{"compound": "LaY4Al2", "space_group": "R-3m", "system": "(10-11) surface plane, t_film = 13.5 Å", "method": "HSE", "remark": "doubtful: it includes the strain energy of another functional's geometry", "surface energy γ [J/m^2]": 1.02}
{"compound": "Tc2P3", "space_group": "C2/m", "system": "(100) surface plane, t_film = 10.2 Å", "method": "GGA-PBEsol", "surface energy γ [J/m^2]": 1.40}
{"compound": "PdPtGe", "space_group": "P3m1", "system": "(11-20) surface plane, t_film = 4.1 Å", "method": "HSE", "remark": "doubtful: it includes the strain energy of another functional's geometry", "surface energy γ [J/m^2]": 1.37}
{"compound": "Co4PdNi", "space_group": "P3m1", "system": "(11-20) surface plane, t_film = 7.6 Å", "method": "EAM (force field)", "surface energy γ [J/m^2]": 2.01}
{"compound": "V8Ru", "space_group": "I4/mmm", "system": "(101) surface plane, t_film = 11.2 Å", "method": "GGA-PBEsol", "surface energy γ [J/m^2]": 3.07}
{"compound": "CaRhBi2", "space_group": "P4/nmm", "system": "(100) surface plane, t_film = 6.8 Å", "method": "HSE", "remark": "doubtful: it includes the strain energy of another functional's geometry", "surface energy γ [J/m^2]": 0.67}
{"compound": "Zr2Ti2N3", "space_group": "C2/m", "system": "(001) surface, 15.3 Å film", "method": "MACE-MPA-0 (machine-learned potential)", "surface energy γ [J/m^2]": 1.82}
{"compound": "CdSnO3", "space_group": "Pnma", "system": "(100) surface, 11.2 Å film", "method": "HSEsol", "remark": "doubtful: it includes the strain energy of another functional's geometry", "surface energy γ [J/m^2]": 1.34}
{"compound": "RhAg2F8", "space_group": "C2/m", "system": "(001) surface, 8.7 Å film", "method": "LDA", "remark": "doubtful: it includes the strain energy of another functional's geometry", "surface energy γ [J/m^2]": 0.43}
{"compound": "Pd4AgSn", "space_group": "C2/m", "system": "(100) surface plane, t_film = 4.2 Å", "method": "GGA-PBEsol", "surface energy γ [J/m^2]": 1.71}
{"compound": "ScO", "space_group": "R-3m", "system": "(11-20) surface plane, t_film = 4.9 Å", "method": "WC", "remark": "doubtful: it includes the strain energy of another functional's geometry", "surface energy γ [J/m^2]": 1.41}
{"compound": "Ca3Au2AgIn3", "space_group": "P-62m", "system": "(10-10) surface plane, t_film = 13.7 Å", "method": "HSE", "remark": "doubtful: it includes the strain energy of another functional's geometry", "surface energy γ [J/m^2]": 0.87}
{"compound": "V3Ag2", "space_group": "I4/mmm", "system": "(110) surface plane, t_film = 4.2 Å", "method": "BEEF-vdW", "remark": "doubtful: it includes the strain energy of another functional's geometry", "surface energy γ [J/m^2]": 1.59}
{"compound": "MoMn2Ga", "space_group": "Fm-3m", "system": "(110) surface, 6.2 Å film", "method": "BEEF-vdW", "remark": "doubtful: it includes the strain energy of another functional's geometry", "surface energy γ [J/m^2]": 1.77}
{"compound": "IrAu2Zn5", "space_group": "I4/mmm", "system": "(100) surface plane, t_film = 6.0 Å", "method": "LDA", "remark": "doubtful: it includes the strain energy of another functional's geometry", "surface energy γ [J/m^2]": 1.99}
{"compound": "C40 TaSi2", "space_group": "P6422", "system": "(11-20) surface plane, t_film = 3.2 Å", "method": "HSE", "remark": "doubtful: it includes the strain energy of another functional's geometry", "surface energy γ [J/m^2]": 2.23}